Simulation summary

an O vacancy with added N near the interface of SiO2 on Si(001) (model 2), 0.8 Å into the Si from interface 1 by HSE06 (remark: one site in one model; includes a wider rearrangement of the stack; its depth differs with its charge; this method missed its lab check) -> thermodynamic transition level ε(+1/0) relative to the Si valence band maximum 0.56 eV
C interstitial near the Si₄O₅N₂–Si(001) interface, 0.7 Å into the Si from interface 2, bonded to 1 H + 3 Si at charge +2, bonded to 3 Si at charge -2 by TASK (remark: one site in one model; one charge is only metastable; includes a wider rearrangement of the stack; its rebonding leaves an atom further out short of a bond; the same calculation in HSE06 missed its lab check) -> thermodynamic transition level ε(0/-1) relative to the Si valence band maximum 1.19 eV
interstitial O near the interface of HfSiO4 on Si(001), 0.5 Å into the Si from interface 2, the lower (001) face of Si against HfSiO4, bonded to 3 Si at charge +2, bonded to 2 Si at charge -2 by HISS (remark: one site in one model; one charge is only metastable; its rebonding leaves an atom further out short of a bond; the same calculation in HSE06 missed its lab check) -> thermodynamic transition level ε(0/-1) relative to the Si valence band maximum 4.35 eV, thermodynamic transition level ε(0/-2) relative to the Si valence band maximum 2.79 eV